{"compound": "Ba2Ti4O9F2", "space_group": "C2/m", "method": "r2SCAN meta-GGA", "C46 [GPa]": 9.5}